DFT results

* Cu₃Ti (space group Pmmn): DFT (r2SCAN) relative increase in electrical resistivity with temperature at 300 K 0.37 % per K, specific electrical resistance at 77 K 4.2 μΩ·cm, ρ_wire (8 nm, 300 K, best of three axes) 27 μΩ·cm, current-weighted carrier mean free path ℓ (300 K) 4.5 nm, Drude scattering time τ at 300 K 12 fs, Wiedemann–Franz estimate of κe at T = 300 K 26 W m-1 K-1
* Zr₅GeSb₃ (space group P6₃/mcm): DFT (r2SCAN) relative increase in electrical resistivity with temperature at 300 K 0.36 % per K, specific electrical resistance at 77 K 9.0 μΩ·cm, ρ_wire (8 nm, 300 K, best of three axes) 60 μΩ·cm, current-weighted carrier mean free path ℓ (300 K) 4.9 nm, Drude scattering time τ at 300 K 11 fs, Wiedemann–Franz estimate of κe at T = 300 K 13 W m-1 K-1
* Al₃PdRhNiZr₃ (space group P6̄): DFT (r2SCAN) relative increase in electrical resistivity with temperature at 300 K 0.36 % per K, specific electrical resistance at 77 K 7.7 μΩ·cm, ρ_wire (8 nm, 300 K, best of three axes) 23 μΩ·cm, current-weighted carrier mean free path ℓ (300 K) 8.4 nm, Drude scattering time τ at 300 K 13 fs, Wiedemann–Franz estimate of κe at T = 300 K 17 W m-1 K-1
* Al₂IrBa (space group Cmcm): PBEsol + SOC relative increase in electrical resistivity with temperature at 300 K 0.36 % per K, specific electrical resistance at 77 K 7.8 μΩ·cm, ρ_wire (8 nm, 300 K, best of three axes) 46 μΩ·cm, current-weighted carrier mean free path ℓ (300 K) 5.7 nm, Drude scattering time τ at 300 K 11 fs, Wiedemann–Franz estimate of κe at T = 300 K 16 W m-1 K-1
* IrLaP (space group I4₁md): DFT (r2SCAN) relative increase in electrical resistivity with temperature at 300 K 0.36 % per K, specific electrical resistance at 77 K 19 μΩ·cm, ρ_wire (8 nm, 300 K, best of three axes) 110 μΩ·cm, current-weighted carrier mean free path ℓ (300 K) 2.1 nm, Drude scattering time τ at 300 K 4.8 fs, Wiedemann–Franz estimate of κe at T = 300 K 7.3 W m-1 K-1
* SnPd₅Si (space group P4/mmm): DFT (r2SCAN) relative increase in electrical resistivity with temperature at 300 K 0.35 % per K, specific electrical resistance at 77 K 2.4 μΩ·cm, ρ_wire (8 nm, 300 K, best of three axes) 47 μΩ·cm, current-weighted carrier mean free path ℓ (300 K) 24 nm, Drude scattering time τ at 300 K 31 fs, Wiedemann–Franz estimate of κe at T = 300 K 58 W m-1 K-1
* Sn₅Rh₆B₂ (space group P6̄2m): DFT (r2SCAN) relative increase in electrical resistivity with temperature at 300 K 0.37 % per K, specific electrical resistance at 77 K 3.1 μΩ·cm, ρ_wire (8 nm, 300 K, best of three axes) 44 μΩ·cm, current-weighted carrier mean free path ℓ (300 K) 13 nm, Drude scattering time τ at 300 K 21 fs, Wiedemann–Franz estimate of κe at T = 300 K 37 W m-1 K-1
* Pd₅B₂ (space group C2/c): DFT (r2SCAN) relative increase in electrical resistivity with temperature at 300 K 0.38 % per K, specific electrical resistance at 77 K 3.1 μΩ·cm, ρ_wire (8 nm, 300 K, best of three axes) 34 μΩ·cm, current-weighted carrier mean free path ℓ (300 K) 8.5 nm, Drude scattering time τ at 300 K 14 fs, Wiedemann–Franz estimate of κe at T = 300 K 38 W m-1 K-1
* BiPtSe (space group P213): DFT (r2SCAN) relative increase in electrical resistivity with temperature at 300 K 0.35 % per K, specific electrical resistance at 77 K 9.0 μΩ·cm, ρ_wire (8 nm, 300 K, best of three axes) 80 μΩ·cm, current-weighted carrier mean free path ℓ (300 K) 5.6 nm, Drude scattering time τ at 300 K 8.9 fs, Wiedemann–Franz estimate of κe at T = 300 K 16 W m-1 K-1
* La3PbC (space group Pm-3m): DFT (r2SCAN) relative increase in electrical resistivity with temperature at 300 K 0.36 % per K, specific electrical resistance at 77 K 17 μΩ·cm, ρ_wire (8 nm, 300 K, best of three axes) 120 μΩ·cm, current-weighted carrier mean free path ℓ (300 K) 2.8 nm, Drude scattering time τ at 300 K 5.8 fs, Wiedemann–Franz estimate of κe at T = 300 K 7.6 W m-1 K-1
* Cd₂Dy (space group P6/mmm): DFT (r2SCAN) relative increase in electrical resistivity with temperature at 300 K 0.34 % per K, specific electrical resistance at 77 K 6.7 μΩ·cm, ρ_wire (8 nm, 300 K, best of three axes) 32 μΩ·cm, current-weighted carrier mean free path ℓ (300 K) 4.7 nm, Drude scattering time τ at 300 K 5.8 fs, Wiedemann–Franz estimate of κe at T = 300 K 25 W m-1 K-1
* PtSrSi₃ (space group I4mm): PBEsol + SOC relative increase in electrical resistivity with temperature at 300 K 0.39 % per K, specific electrical resistance at 77 K 2.6 μΩ·cm, ρ_wire (8 nm, 300 K, best of three axes) 39 μΩ·cm, current-weighted carrier mean free path ℓ (300 K) 8.4 nm, Drude scattering time τ at 300 K 11 fs, Wiedemann–Franz estimate of κe at T = 300 K 33 W m-1 K-1
* AgCu₃ (space group P4/nmm): DFT (r2SCAN) relative increase in electrical resistivity with temperature at 300 K 0.36 % per K, specific electrical resistance at 77 K 0.44 μΩ·cm, ρ_wire (8 nm, 300 K, best of three axes) 9.8 μΩ·cm, current-weighted carrier mean free path ℓ (300 K) 32 nm, Drude scattering time τ at 300 K 27 fs, Wiedemann–Franz estimate of κe at T = 300 K 290 W m-1 K-1